DFT results

We ran DFT-r2SCAN on TiNbC2 [R3m] (on the lattice of TiCrC2) and found that its wavenumber of the lowest-lying optical phonon at the Brillouin zone centre (negative if imaginary) is 258.8 cm^-1.

We ran SevenNet-l3i5 (machine-learned potential) on tetragonal CdHgZn2Te4 [P-4m2] and found that its wavenumber of the lowest-lying optical phonon at the Brillouin zone centre (negative if imaginary) is 28.13 cm^-1.

When Ir4PdAuZn6 [I4/mmm] (-1% uniaxial strain along [001]) is calculated with DFT-PBEsol, the wavenumber of the lowest-lying optical phonon at the Brillouin zone centre (negative if imaginary) is 64.92 cm^-1.

We ran DFT-HSE06 on tetragonal Fr2KSbH2F4 [I4/mmm] and found that its wavenumber of the lowest-lying optical phonon at the Brillouin zone centre (negative if imaginary) is -165.0 cm^-1.

When monoclinic V5Ni [P2/m] (+0.5% (001) biaxial strain) is calculated with PET-OMat-S (machine-learned potential), the wavenumber of the lowest-lying optical phonon at the Brillouin zone centre (negative if imaginary) is 145.6 cm^-1.

When tetragonal ZrPtCoZn [I-4m2] is calculated with DFT-PBEsol, the wavenumber of the lowest-lying optical phonon at the Brillouin zone centre (negative if imaginary) is 139.2 cm^-1.

When cubic Co2FeAl [Fm-3m] (-3% (001) biaxial strain, out-of-plane dimension fixed) is calculated with HISS, the wavenumber of the lowest-lying optical phonon at the Brillouin zone centre (negative if imaginary) is 250.3 cm^-1.

We ran HSE03 on tetragonal tetrapalladium sulfide [P-42_1c] (+3.6% [100] uniaxial strain) and found that its wavenumber of the lowest-lying optical phonon at the Brillouin zone centre (negative if imaginary) is 38.25 cm^-1.